Simulation summary

r2SCAN run on amorphous InGaZnO4 of low density (5.24 g/cm³), Zn atom (bonded to 4 O; 1.80 Å from the defect) at an O vacancy (charge +2; the missing O was bonded to 1 In, 1 Ga and 1 Zn; nearest metals Zn at 1.8 Å, In at 2.3 Å, Ga at 2.5 Å, Ga at 3.5 Å and In at 4.0 Å) (remark: such values missed their lab check; a learned potential made the glass; includes a lasting rearrangement of the glass) finished: QCC C_Q for Zn-67 = -22.3 MHz, EFG asymmetry parameter η = 0.84